* InSbSSe2 (No. 156), sheet, 2L: rVV10 (remark: doubtful) ionisation energy 5.15 eV
* CoBr2 (P-3m1), sheet, 2 layers: HSE12 ionisation energy 7.74 eV
* (11-20) Ga4AlN2P3 surface (No. 160), film 3.6 angstroms in thickness: HSE12s (remark: doubtful: this k-mesh is coarse for a metal) ionisation energy 6.35 eV
* BeZn3Se4 (I-42m), (100) surface, 5.5 Å film: HSEsol ionisation energy 6.36 eV
* ZrSeHI (No. 160), sheet, 1-layer slab: rev-vdW-DF2 (remark: doubtful) ionisation energy 4.67 eV
* ZnBi2F12 (zinc bismuth fluoride) (No. 2), sheet, 2L: r2SCAN+D3(BJ) ionisation energy 10.92 eV
* AgP2BiSe6 (R-3), sheet, 1 layer: r2SCAN+rVV10 (remark: doubtful) ionisation energy 5.85 eV
* MgBe2P2 (magnesium beryllium phosphide) (No. 164), (11-20) slab, film 10.9 angstroms in thickness: WC ionisation energy 4.91 eV
* Pd3Zn2O8 (palladium zinc oxide) (No. 12), (110) slab, film 10.0 angstroms in thickness: PBEsol ionisation energy 6.34 eV
* BeAg2SnS4 (beryllium silver tin sulfide) (No. 82), (100) slab, film 8.4 angstroms in thickness: PBEsol ionisation energy 5.18 eV
* CdMn2Br6 (cadmium manganese bromide), sheet: HSE06 ionisation energy 7.26 eV
* (100) K2NaTiOF5 surface (No. 107), film 5.9 angstroms in thickness: r²SCAN ionisation energy 7.01 eV